DFT results

compound	space group	system	functional	remark	substitution energy [eV]
A15 SnTa3	-	Lu substituting for Sn (LuSn), substituted fraction x = 1/8	r2SCAN meta-GGA	-	1.59
Bi3S4	R-3m	I substituting for S (3-fold site), 1 in 16	rVV10	-	0.39
hexagonal NbS2	P-6m2, hexagonal	As substituting for S (AsS) (site 3 of 4), substituted fraction x = 1/24	optPBE-vdW	-	2.08
monoclinic CuIr5MoW5	Pm, monoclinic	Re substituting for W (ReW) (site 5 of 5), substituted fraction x = 1/10	optB86b-vdW	doubtful: it includes the strain energy of another functional's geometry	-0.05
trigonal TiHf3S2Se6	P3m1, trigonal	Bi substituting for Se (BiSe) (site 4 of 6), substituted fraction x = 1/18	r2SCAN+D3(BJ)	-	3.12
SrInAlGe2	P3m1	Tl substituting for Al, 1 in 9	MACE-MPA-0 (machine-learned potential)	-	0.48
FrNa2Cu3P2	R-3m	Ba substituting for Fr, 1 in 4	DFT (PBEsol)	-	-0.89
orthorhombic Al4Pt3IrSr2	C222, orthorhombic	Ag substituting for Pt (AgPt) (4-fold site), substituted fraction x = 1/9	DFT (PBEsol)	-	1.88
monoclinic ordered Hf0.375Ti0.625Si	Pm, monoclinic	Ge substituting for Si (GeSi) (site 4 of 8), substituted fraction x = 1/16	r2SCAN meta-GGA	-	0.42
monoclinic InSc2Y3N6	C2, monoclinic	Ca substituting for Y (CaY) (site 1 of 3), substituted fraction x = 1/9	DFT (PBEsol)	-	2.59
tetragonal TiHfGe	P4/nmm, tetragonal	Nb substituting for Hf (NbHf), substituted fraction x = 1/8	BLYP	doubtful: it includes the strain energy of another functional's geometry	0.57
LaGaAl	P63/mmc	Ge substituting for Al, 1 in 8	HSE06 hybrid DFT	-	-0.65
TaZrTiSe6	-	Co substituting for Ti (CoTi) in a sheet, substituted fraction x = 1/4	HSE06 hybrid DFT	doubtful: it includes the strain energy of another functional's geometry	3.00
Mo3VS3Se5	P3m1	As substituting for Se (site 4 of 5), 1 in 15	r2SCAN meta-GGA	doubtful: it includes the strain energy of another functional's geometry	1.62
cubic ReO3	Pm-3m, cubic	P substituting for O (PO), substituted fraction x = 1/24	SevenNet-0 (machine-learned potential)	-	3.91
La2SnI2	R-3m	Y substituting for La, 1 in 14	PET-OMat-S+D3(BJ) (machine-learned potential)	-	0.15